We ran r2SCAN meta-GGA on Mg2Hg3Se3Te2 (space group R3m) (+1.5% biaxial strain in the (0001) plane) and found that its lowest optical phonon at the zone centre (negative if imaginary) is 16.29 cm⁻¹.
When CNbTi (space group Cm) is calculated with mBEEF, the density of states within about 0.4 eV of the Fermi level is 0.668 states/eV per atom.
When AlCu2Mg8Zn (space group P422) (-0.5% strain applied along the [001] axis) is calculated with r2SCAN meta-GGA (remark: without LO-TO splitting), the highest zone-center phonon frequency is 310 cm⁻¹.
We ran HSE06 hybrid DFT on CGaNb2 MAX phase (space group P6_3/mmc) (under biaxial strain of +2.4% in the (11-20) plane) and found that its lowest optical phonon at the zone centre (negative if imaginary) is 75.97 cm⁻¹.
We ran PBEsol0 on cubic BiLi3 and found that its theoretical band gap is 1.49 eV. In the lab, BiLi3 (Fm-3m) shows a band gap of 0.7 eV (thermal gap).
When Cd3MgSe2Te2 (space group Cmm2) is calculated with DFT (PBEsol), the hole mass (harmonic mean over directions) is 0.216 m_e, the shear modulus (Hill average) is 13.92 GPa, the Young's modulus (Hill average) is 37.81 GPa, the Poisson's ratio (Hill average) is 0.358 and the longitudinal speed of sound in a polycrystal is 3.471 km/s.
When PtTi2 (space group I4/mmm) is calculated with RPA@r2SCAN, the formation energy is -0.72 eV per atom.
We ran DFT (PBEsol) on AgSbSn (space group I4mm) (remark: doubtful) and found that its mean Fermi velocity is 8.793 10⁵ m/s.
We ran r2SCAN+D3(BJ) on AsSe4Y (space group P-1) (under 0.5 GPa pressure) (remark: without LO-TO splitting) and found that its highest zone-center phonon frequency is 320 cm⁻¹.
We ran DFT (PBEsol) on NbPt2 (space group I4/mmm) and found that its density of states within about 0.2 eV of the Fermi level is 0.478 states/eV per atom, its mean Fermi velocity is 4.697 10⁵ m/s, its shear modulus (Hill average) is 69.99 GPa, its Young's modulus (Hill average) is 193.0 GPa, its elastic constant C11 is 305.4 GPa and its elastic constant C12 is 286.1 GPa.
We ran DFT (PBEsol) on AgPdY2 (space group P4/mmm) (remark: without LO-TO splitting) and found that its highest zone-center phonon frequency is 174 cm⁻¹.
When CoNi2Pd (space group R-3m) is calculated with r2SCAN+rVV10, the net magnetic moment is 0.92 μB per atom.
When As2Ge2Te5 (space group P-3m1) (-1.5% strain applied along the [11-20] axis) is calculated with SCAN, the theoretical smallest direct gap is 0.342 eV.
We ran r2SCAN meta-GGA on GaMg3 (space group Pm-3m) (remark: without LO-TO splitting) and found that its highest zone-center phonon frequency is 286 cm⁻¹.
When stannite Cu2HgSnSe4 (space group I-42m) is calculated with r2SCAN meta-GGA, the formation energy is -0.33 eV per atom.
When CdS4Zn3 (space group P-43m) is calculated with r2SCAN meta-GGA, the formation energy is -0.94 eV per atom.